Simulation summary

compound & space group & case & functional & remark & result \\
\hline
Fe4GaGe3 & R3 & Va_Fe⁰ (next to 6 Fe, 2 Ga and 5 Ge), calculated in a cell of 32 atoms & PBEsol & - & mean outward shift of the defect site's first shell of neighbours -0.033 Å; largest shift of a host atom 0.146 Å \\
barium metavanadate & C2/m & Va_V⁰, calculated in a cell of 27 atoms & PBEsol & doubtful: the result may have an error that comes from the set-up or the analysis & mean outward shift of the defect site's first shell of neighbours -0.386 Å \\
YScIn2N4 & I4/mmm & Va_N⁰ (next to 4 In, 1 Sc and 1 Y), calculated in a cell of 32 atoms & r2SCAN & - & mean outward shift of the defect site's first shell of neighbours 0.025 Å; largest shift of a host atom 0.130 Å \\
NaBa3IrO6 & R-3c & Va_Ba⁰, calculated in a cell of 44 atoms & r2SCAN & - & mean outward shift of the defect site's first shell of neighbours 0.122 Å; largest shift of a host atom 0.173 Å \\
Pd3Tl2S2 & R-3m & Va_S⁰, calculated in a cell of 28 atoms & r2SCAN & - & mean outward shift of the defect site's first shell of neighbours 0.022 Å; largest shift of a host atom 0.186 Å \\
sodium lanthanum titanate & R3 & Ti_La⁰, calculated in a cell of 40 atoms & r2SCAN & - & mean outward shift of the defect site's first shell of neighbours -0.444 Å; largest shift of a host atom 0.458 Å \\
CrNi3Te4 & P-43m & Ni_Cr⁰, calculated in a cell of 32 atoms & PBEsol & - & mean outward shift of the defect site's first shell of neighbours -0.014 Å; largest shift of a host atom 0.029 Å \\
Pb3SnSe3Te & Amm2 & neutral Pb vacancy (next to 5 Se and 1 Te), 32-atom cell & r2SCAN & - & mean outward shift of the defect site's first shell of neighbours 0.012 Å; largest shift of a host atom 0.284 Å \\